Computed values

Mg$_{3}$Cd$_{2}$HgSe$_{6}$ in No. 156 by SCAN => hole mass (harmonic mean over directions) 0.345 m_e
KAgHgS$_{2}$ in No. 12 by DFT-r2SCAN (remark: doubtful) => hole mass (harmonic mean over directions) 0.336 m_e